DFT results

CaCl2-type CaBr2 [Pnnm], +1% uniaxial strain along [010]
functional: GLLB-SC
hole mass (harmonic mean over directions): 0.987 m_e

SnGe2Si3N8 [Pm]
functional: GGA-PBE
hole mass (harmonic mean over directions): 1.284 m_e

InAlO3 [R3c], -0.5% biaxial strain in the (10-10) plane
functional: DFT-LDA
hole mass (harmonic mean over directions): 2.621 m_e
energy relative to the unstrained cell: 0.494 meV/atom
mean in-plane stress, positive in tension: -1.631 GPa

MgVAsO6 [Cm], +1.5% uniaxial strain parallel to [001]
functional: DFT-LDA
remark: doubtful
hole mass (harmonic mean over directions): 4.047 m_e

CuPt-ordered InGaP2 [R3m], +1.5% uniaxial strain along [0001], other dimensions held
functional: PW91
hole mass (harmonic mean over directions): 0.115 m_e
energy relative to the unstrained cell: 2.233 meV/atom
uniaxial stress, positive in tension: 2.017 GPa

ZrSiC2 [P63mc], (0001) plane strained biaxially by -3%, remaining dimensions unchanged
functional: optB88-vdW
hole mass (harmonic mean over directions): 0.589 m_e
energy relative to the unstrained cell: 29.47 meV/atom
mean in-plane stress, positive in tension: -12.31 GPa

Ga5AlP6 [P31m]
functional: GGA-PBEsol
hole mass (harmonic mean over directions): 0.284 m_e

Al6N5P [Cm], on the lattice of Ga6N5P
functional: GGA-PBEsol
remark: doubtful: the gap is so narrow that the bands may be inverted
hole mass (harmonic mean over directions): 0.389 m_e

MoW3S8 [Imm2], +1.6% biaxial strain in the (001) plane, other dimensions held
functional: GFN1-xTB (tight binding)
hole mass (harmonic mean over directions): 0.816 m_e
energy relative to the unstrained cell: 3.893 meV/atom
mean in-plane stress, positive in tension: 2.154 GPa

HfGeSi4N8 [I-4], +0.5% uniaxial strain along [001]
functional: GFN1-xTB (tight binding)
remark: doubtful
hole mass (harmonic mean over directions): 6.458 m_e

Li4OI2 [I4/mmm]
functional: GGA-PBEsol
remark: doubtful
hole mass (harmonic mean over directions): 0.762 m_e

Pb3Nb2O8 [C2]
functional: mBJ
hole mass (harmonic mean over directions): 1.323 m_e

La2TiBiO6 [R3]
functional: GGA-PBEsol
remark: doubtful
hole mass (harmonic mean over directions): 3.199 m_e

CSi3O8 [P3m1]
functional: r2SCAN+rVV10
remark: doubtful
hole mass (harmonic mean over directions): 1.341 m_e

SnZnTe2 [P63mc]
functional: GGA-PBE
hole mass (harmonic mean over directions): 0.370 m_e

lithium indate (LiInO2) [P4/nmm]
functional: PBE+D3(BJ)
remark: doubtful
hole mass (harmonic mean over directions): 2.634 m_e

beta-quartz silicon(IV) oxide, -0.75% isotropic strain within the (10-10) plane
functional: PBE+D3(BJ)
remark: doubtful
hole mass (harmonic mean over directions): 2.474 m_e

Li2TaNbO6 [C2]
functional: DFT-LDA
remark: doubtful
hole mass (harmonic mean over directions): 1.406 m_e

K2TaNbO6 [P4/mmm], pressure: 4 GPa
functional: rev-vdW-DF2
remark: doubtful
hole mass (harmonic mean over directions): 1.515 m_e

Cs2InBiF6 [Fm-3m]
functional: GGA-PBE
hole mass (harmonic mean over directions): 0.265 m_e

ZnGaAlO4 [Imma], +2.4% isotropic strain within the (001) plane
functional: GGA-PBEsol
remark: doubtful
hole mass (harmonic mean over directions): 1.709 m_e

Pb5Zr3Sn2O15 [R3m]
functional: GGA-PBE
remark: doubtful
hole mass (harmonic mean over directions): 1.883 m_e

NaMgGaO3 [C2/c]
functional: r²SCAN
hole mass (harmonic mean over directions): 2.354 m_e

Rb2TaNbO6 [Pmm2]
functional: GGA-PBE
remark: doubtful
hole mass (harmonic mean over directions): 1.642 m_e